Simulation summary

LDA run on B2NAs (P3m1) finished: VRH shear modulus G = 139.1 GPa, Young's modulus E in the Hill approximation = 339.2 GPa, C11 = 369.1 GPa, C12 = 133.4 GPa, C13 = 55.08 GPa, C33 = 604.8 GPa
PET-OMAD-S (machine-learned potential) run on K2WCl6 (potassium hexachlorotungstate(IV)) (Fm-3m) finished: VRH shear modulus G = 8.67 GPa, Young's modulus E in the Hill approximation = 22.12 GPa, C11 = 24.17 GPa, C12 = 12.53 GPa, C44 = 11.32 GPa, ν_VRH = 0.275